At the HSE06 ΔSCF on r2SCAN+rVV10 geometries level, a Cl atom (in CHCl3MoO2; bonded to Mo; Cl-Mo 2.26 Å) of the adsorbed product of the step O-MoCl4* + HCOOH → O-MoCl3(O2CH)* + HCl (earlier: MoCl5 binds at O-H and loses Cl as HCl) on α-cristobalite SiO2(101) with 4.9 Q³ silanols/nm² (adsorbed at an areal density of 0.61/nm²) (remark: its lab check passed, but had no case like this; the product may have lower forms) shows a Cl 2p3/2 binding energy (referenced to the vacuum level of the adsorbate-free surface, calibrated to one measured line) of 205.37 eV.
According to transition-state theory on PBE0-D3(BJ), the gas-phase reaction AlCl3 + HF → AlFCl2 + HCl (remark: not checked against measurements; the saddle lies below the separated products; the reactants first form a complex; the barrier from the reactants' complex may be much higher) has a log10 of the pseudo-first-order rate constant in s⁻¹ at 100 Pa of co-reactant and 400 °C of 6.5.